Computed values

Mg2Zn2S3Se in P3m1, No. 156, Sb dopant on a Se site, ε_biaxial = +1.6%, strain plane (0001) in the ordered-cell basis, doping level 1/4
functional: AM05
remark: doubtful: the moment doesn't fit the electron count, so bands are partly filled on this k-mesh
total spin moment per cell: 0.556 μ_B
max. atomic spin moment ms: 0.261 μ_B